* FeGa2Te4 (P-42m), V_Te^× center, 28 atoms per supercell: PBEsol (remark: not the ground state) average outward movement of the atoms coordinating the defect site -0.336 Å, maximum change in position of a host atom 0.657 Å
* ordered InP0.5As0.5 (R3m), V_P^× center, 28 atoms per supercell: PBE average outward movement of the atoms coordinating the defect site -0.188 Å, maximum change in position of a host atom 0.700 Å
* YNi2B2C (I4/mmm), V_Ni^× center, 30 atoms per supercell: PBEsol average outward movement of the atoms coordinating the defect site 0.051 Å, maximum change in position of a host atom 0.097 Å
* Pb2Sn4S3Se3 (Pm), neutral Sn vacancy (site 4 of 4), 24-atom cell: PBE average outward movement of the atoms coordinating the defect site 0.091 Å, maximum change in position of a host atom 0.230 Å
* 6H-ZnS (P6_3mc), V_Zn^× center (site 2 of 3), 36 atoms per supercell: LDA average outward movement of the atoms coordinating the defect site -0.102 Å, maximum change in position of a host atom 0.134 Å
* ordered PbS0.8Se0.2 (C2/m), Se_S^× center (site 2 of 2), 30 atoms per supercell: PBEsol average outward movement of the atoms coordinating the defect site 0.058 Å, maximum change in position of a host atom 0.059 Å
* BaMn2As2 (I4/mmm), V_Ba^× center, 25 atoms per supercell: PBEsol average outward movement of the atoms coordinating the defect site -0.030 Å, maximum change in position of a host atom 0.173 Å
* La4InSnGe4 (P4/m), neutral La vacancy, 30-atom cell: PBE average outward movement of the atoms coordinating the defect site 0.031 Å, maximum change in position of a host atom 0.103 Å
* Ge7C (P3m1), V_Ge^× center (site 5 of 7), 32 atoms per supercell: PBEsol average outward movement of the atoms coordinating the defect site -0.471 Å, maximum change in position of a host atom 0.553 Å
* TiTa2NbAl12 (Pmmm), Ta_Al^× center (site 2 of 6), 32 atoms per supercell: r²SCAN average outward movement of the atoms coordinating the defect site 0.023 Å, maximum change in position of a host atom 0.062 Å
* β-Si3N4, V_Si^× center, 42 atoms per supercell: PBEsol average outward movement of the atoms coordinating the defect site 0.093 Å, maximum change in position of a host atom 0.177 Å
* ordered CdS0.5Se0.5 (P4/mmm), Se_S^× center, 32 atoms per supercell: PBEsol average outward movement of the atoms coordinating the defect site 0.058 Å, maximum change in position of a host atom 0.062 Å